First-principles data

[r²SCAN+rVV10] GeBi4Te7 (P-3m1): unit-cell parameter a = 4.357 Å, cell parameter along the c axis = 24.44 Å; vs experimental value: a = 4.352 Å (hexagonal)